Simulation summary

| Formula | Space group | Functional | Result |
|---|---|---|---|
| tetragonal CrAu8 | I4/mmm | r²SCAN | mean net atomic charge of Cr from Bader analysis 1.03 e; mean net atomic charge of Au from Bader analysis -0.13 e |
| tetragonal TbCu2Ge2 | I4/mmm | r²SCAN | germanium 4p occupation number per atom 3.2; occupied Ge 4p band centre relative to E_F -3.61 eV |
| tetragonal Ca5Zn2Ga | I4/mcm | r²SCAN | calculated bandgap energy 0.00 eV |
| monoclinic MnIr5 | P2/m | r²SCAN | volume 14.1 Å³ per atom |
| tetragonal Nb2Co2InSb | I-42d | r²SCAN | calculated E_g^dir 0.82 eV; calculated band gap with SOC 0.76 eV |
| LaY2Al9 | R-3m | r²SCAN | calculated bandgap energy 0.00 eV |
| monoclinic K5Bi2F12 | C2/m | r²SCAN | Bi magnetic moment 0.07 Bohr magnetons |
| La-123 (La-123) | - | r²SCAN | largest on-site spin moment (sphere-integrated) 0.43 Bohr magnetons |